O vacancy with Mg in place of Hf beside it near the interface of amorphous HfO2 on amorphous In2O3, 0.0 angstroms inside the HfO2 (amorphous) from interface 1 by HISS (remark: one site in one model; shallow levels aren't counted) → stable charge with the Fermi level at the VBM of amorphous In2O3 2 e, stable charge with the Fermi level at the CBM of amorphous In2O3 0.00 e